DFT results

PET-MAD-S 1.6 (machine-learned potential) gives trigonal TiSiC2 [P3m1] an average volume per atom of 11.6 Å³/atom.

GGA-PBE predicts that orthorhombic HInO2 [Pnnm] (remark: doubtful: it includes the strain energy of another functional's geometry) has a formation energy of -1.36 eV/atom.

HSE06@PBE gives elpasolite (dipotassium sodium hexafluoroaluminate) (-2.25% biaxial strain in (111), no Poisson relaxation) a calculated lowest direct bandgap of 9.710 eV.

GGA-PBE predicts that Fe2TlSb2 [I4cm] has a formation energy of 0.27 eV/atom.

GGA-PBE gives rhombohedral ZnTlGaO4 [R3m] (+2% [11-20] uniaxial strain, lateral dimensions fixed) a mean distance to the closest neighbouring atom of 2.031 Å, a distance from zinc to the closest atom in its first coordination shell of 2.017 Å and a maximum distance from Zn to its first-shell neighbors of 2.059 Å.

DFT-LDA predicts that monoclinic Pb5ZnS5Se [P2] has a calculated band-gap energy of 0.61 eV.

GGA-PBE gives a 2D slab of tin disulfide (SnS2) (uniaxial strain of +1.6% parallel to the shortest primitive vector, no Poisson relaxation) an electron affinity of 5.36 eV.

PET-MAD-S 1.6 (machine-learned potential) gives trigonal Pb2Hg4S3Te3 [P3m1] a lowest zone-centre optic mode frequency (negative when imaginary) of -31.99 cm⁻¹.

HSE predicts that orthorhombic InAlPAs [Pmm2] has a calculated band-gap energy of 1.58 eV.

RPBE gives Cu2SnGeO6 [R3] (remark: doubtful: it includes the strain energy of another functional's geometry) a formation energy of -0.84 eV/atom.

PET-OMAD-S (machine-learned potential) predicts that hexagonal Mg6GaSb [P-6m2] has an average volume per atom of 21.4 Å³/atom.

GGA-PBEsol gives HgCdSe2 [P3m1] (on the lattice of HgMgSe2) a mean distance to the closest neighbouring atom of 2.613 Å and a mean distance between the cadmium site and the 4 closest atoms of 2.609 Å.

MACE-MPA-0 (machine-learned potential) predicts that Fe2RhPd3Ni2 [Pmmm] has a lowest zone-centre optic mode frequency (negative when imaginary) of 109.1 cm⁻¹.

GGA-PBEsol gives orthorhombic HgB2CSn [Pmn21] (at the lattice parameters of HgB2CGe) a calculated band-gap energy of 0.00 eV.

GGA-PBE predicts that chalcopyrite silver aluminum selenide ((100) in-plane biaxial strain of -3%) has a lowest zone-centre optic mode frequency (negative when imaginary) of 17.64 cm⁻¹.

MACE-MPA-0 (machine-learned potential) gives YSi2TaO8 [I-4m2] a lowest zone-centre optic mode frequency (negative when imaginary) of 133.4 cm⁻¹.